Simulation summary

[r2SCAN+rVV10] adsorbate-free hexagonal La2O3(0001), surface O atom (bonded to 4 La; 0.8 Å below the adsorbate-free surface's top heavy atom) beside intact adsorbed HfCl4, coverage 0.83 per nm²: shortest bond length O-La = 2.31 Å, longest bond length O-La = 2.71 Å